Calculated properties

crystal & theory & remark & result \\
\hline
Fm$\bar{3}$m Pt(110)/P$\bar{3}$m1 CaZn$_{2}$P$_{2}$(0001) stack & r2SCAN+rVV10 with HSE06 band edges & this method failed a lab check: a barrier's change between two metals on one substrate & electron barrier 1.02 eV; hole barrier 0.474 eV \\
film of F$\bar{4}$3m YPtSb(110) on Fm$\bar{3}$m KH(100) & r2SCAN+rVV10 & - & work of separation 0.906 J/m²; shortest distance across 1.67 Å; interface dipole 3.13 eV \\
Pm$\bar{3}$m ZrRh$_{3}$(110)/F$\bar{4}$3m AlAs(110) stack & r2SCAN+rVV10 with HSE06 band edges & this method failed a lab check: a barrier's change between two metals on one substrate & electron barrier 0.900 eV; hole barrier 1.08 eV \\
film of P6$_{3}$/mmc BN(0001) on Fm$\bar{3}$m SrO(100) & r2SCAN+rVV10 & - & work of separation 0.370 J/m²; shortest distance across 3.23 Å; interface dipole -0.244 eV \\
ZrSe$_{3}$/ZrNCl bilayer & r2SCAN+rVV10 with HSE06 band edges & this method failed a lab check: barrier for holes & hole barrier from the lower sheet into the upper -1.62 eV \\
R$\bar{3}$c IrF$_{3}$(10$\bar{1}$4) with a Fm$\bar{3}$m RbBr(100) overlayer, fit 2 & r2SCAN+rVV10 with HSE06 band edges & - & valence offset (film less substrate) -1.87 eV; conduction offset (film less substrate) 0.258 eV \\
P4/mmm MnPt(110)/P6$_{3}$/mmc TlInS$_{2}$(10$\bar{1}$0) stack & r2SCAN+rVV10 with HSE06 band edges & this method failed a lab check: a barrier's change between two metals on one substrate & electron barrier 0.269 eV; hole barrier 0.514 eV \\
film of Fm$\bar{3}$m Ag(111) on C2/c SnNb$_{2}$O$_{6}$(100) & r2SCAN+rVV10 & this method failed a lab check: work of separation & work of separation 0.555 J/m² \\